We ran DFT-r2SCAN on the 119Sn Mössbauer spectrum of Hf2Cu2Sn [Cmmm] and found that its δ(Sn) relative to CaSnO₃ or SnO₂ is 1.59 mm/s, its electric quadrupole splitting at the tin nucleus is -1.28 mm/s, its Vzz(Sn) is 15.4 ×10²¹ V/m² and its η of the EFG at Sn is 0.11.
When Zr₃Fe₄Si₄ [Immm] is calculated with DFT-r2SCAN, the mean Bader charge on zirconium atoms is 1.55 e, the mean Bader charge on iron atoms is -0.23 e and the mean Bader charge on silicon atoms is -0.93 e.
When CuMgGe₂O₆ [C2/c] is calculated with DFT-r2SCAN, the density of states effective mass for electrons is 9.9 m_0, the 300 K effective density of conduction-band states NC is 7.8e+20 per cm³, the ΔE to next CB (same spin) is 0.00 eV, the effective mass of holes is 7.1 m_0, the m*_DOS,h is 6.6 m_0 and the effective density of states for holes at T = 300 K is 4.2e+20 per cm³.
When Sc6Zn5Sn [Cmmm] is calculated with DFT-r2SCAN, the D(EF) is 0.77 per eV per atom.